Calculated properties

the gas-phase dissociative electron attachment e⁻ + ZnEt(OSiH3) → ZnEt + SiH3O⁻ by CCSD(T)//ωB97X-D3(BJ) (remark: not checked against measurements) => thermodynamic threshold (T = 0 K) 1.57 eV
gaseous MnCl(CO)5, name: pentacarbonylchloromanganese by binary-encounter-Bethe (BEB) theory on Hartree-Fock orbitals with an ωB97M-V threshold (remark: not checked against measurements; its ionization threshold is unsure; Hartree-Fock's electronic state may differ from DFT's) => maximum total ionisation cross section by electron impact 18.7 Å², energy of the electron-impact ionisation cross-section maximum 95 eV
wurtzite GaN doped with 16.7% Nd on the cation sites, stress-free, one quasi-random Ga40Nd8N48 cell by HSE06 on r²SCAN+rVV10 geometries (remark: this method missed its lab check; 4f levels left out) => calculated E_gap (counting any defect levels) 2.8 eV
amorphous Al2O3 with 7.2 OH per nm², tris(dimethylamino)(methyl)silane adsorbed, 1.11 nm² cell, gas at 10 Pa by transition-state theory on r²SCAN+rVV10 (remark: not checked against measurements; one patch of a glass that a learned potential made; the slab has a lower form) => log10 of the equilibrium site occupancy (fraction of sites) by the intact molecule at 250 °C, neglecting reactions -7.4
HfMoSi (Pnma), r2SCAN structure, axes b < a < c by LAK + Boltzmann transport with a constant mean free path (remark: not checked against measurements) => orbital MR (B ⊥ I, Bλ = 100 T nm, three-axis average) 2.7 %, orbital MR (B ⊥ I, Bλ = 1000 T nm, three-axis average) 74 %, orbital LMR at B × MFP = 100 T nm (mean of three axes) 1.1 %, orbital LMR at B × MFP = 1000 T nm (mean of three axes) 21 %
diamond cubic silicon, Zn(Si)–B(Si) complex, in its lowest form at each charge by DD-r²SCAN (remark: the spin is unsure) => charge-state transition level (0/-1) referenced to the VBM 0.23 eV, pressure coefficient of the (0/-1) charge transition level with respect to the valence band edge -1 meV/GPa, pressure coefficient of EC − ε(0/-1) -16 meV/GPa
amorphous SiO₂ with 4.1 OH/nm², reaction O-H* + Hf(NMe2)4 → O-Hf(NMe2)3* + HNMe2 (Hf(NMe2)4 = tetrakis(dimethylamido)hafnium) at a full inhibitor layer of pivalic acid (bound by tBuCOOH + OH* → C5H9O2* + H2O; 2.8 per nm²), 1.45 nm² cell by HSE06-D3(BJ)//r²SCAN+rVV10 (remark: not checked against measurements; one patch of a glass that a learned potential made; the slab has a lower form) => energy change of reaction from isolated reactants to adsorbed products -0.51 eV, ΔE_rxn (separated reactants → separated products) -1.20 eV
H-transfer step from adsorbed NCHO to the Cu(111) surface, NCHO* → NCO* + H* by rev-vdW-DF2 (remark: this method missed its lab check) => activation energy from the adsorbed reactant 1.00 eV
amorphous Ga-Zn mixed oxide with a molar Ga-to-Zn ratio of 5:1, O atom (bonded to 2 Ga and 1 Zn; 3.69 Å from the defect) at an O vacancy holding one H (charge -1; as H on metal; the missing O was bonded to 3 Ga; nearest metals Ga at 1.5 Å, Ga at 1.7 Å, Ga at 1.9 Å, Ga at 3.3 Å and Ga at 3.5 Å) by HSE06 on r²SCAN geometries (remark: such values missed their lab check; a learned potential made the glass; metals trap two of the electrons, and in HSE06 such forms are almost never as stable as charge +1) => nuclear quadrupole coupling constant C_Q of ¹⁷O 6.13 MHz
amorphous InGaZnO4 of low density (4.75 g/cm³), O atom (bonded to 1 In, 1 Ga and 2 Zn at 1.86 to 2.19 Å), defect-free, quenched sample 3 by HSE06 on r²SCAN geometries (remark: such values missed their lab check; a learned potential made the glass; the sign means little, as η is near 1) => nuclear quadrupole coupling constant C_Q of ¹⁷O 1.82 MHz
one Ti atom on free-standing monolayer 1H-MoSe2 with a vacancy of one Mo and all its six Se neighbours, at the transition state for passing through by r²SCAN+rVV10 => sheet distortion energy (E_dist) 1.09 eV
a free-standing (110) film of 3 cation layers cut from rock salt (Fm-3m) ZnO, bare by LDA on r²SCAN+rVV10 geometries (remark: not checked against measurements; unsure, as the film's gap is nearly or fully closed in r2SCAN+rVV10; it may have no barrier to the lower form; only metastable) => surface energy σ (mean of both faces) 2.0 J m⁻², energy referenced to the bulk hexagonal wurtzite (P63mc) crystal 1295.9 meV per cation, abs. face-to-face vacuum-level offset 0.00 eV
an O vacancy holding one H in amorphous In-Ga-Zn oxide (In:Ga:Zn = 1:1:4), mean over sites, Fermi level at the conduction band minimum, against ½O2 and ½H2 by HSE06 (relaxed in HSE06) (remark: a learned potential made the glass; not checked against measurements) => ΔEf (charge +1) 3.18 eV
c-indium oxide, Hᵢ defect, in the growth that favours it most, with chemical potentials relative to the elements of -0.71 eV for H by r²SCAN with HSE06 band edges + a hydrogenic model with r²SCAN's band mass (remark: a lower state may be missing; not checked against measurements) => charge-state 0 formation energy (EF at the VB maximum) 0.71 eV
transition state for the gas-phase silylation reaction SiH₃N(CH₃)₂ + Si₂H₆ → CH₃N(CH₃)SiH₂SiH₃ + SiH₄, singlet path by ωB97X-D3(BJ) => unsigned imaginary frequency νi 310 cm⁻¹, Si···Si separation in the additional bonding interaction between the two reactants 2.54 Å, MBO of the additional inter-reactant Si–Si bond 0.45, Hirshfeld fragment charge (first reactant) 0.02 e
Al(CH3CH(CH3)O)(N(CH3)2)2 adsorbed on Al-terminated γ-TiAl(110) by rev-vdW-DF2 => ΔE_ZPE,ads 0.06 eV, q_ads (Bader) -1.26 e, ΔΦ_ads at an area of 1.83 nm² per adsorbate -0.82 eV, harmonic ν_max of the adsorbate 3037 cm⁻¹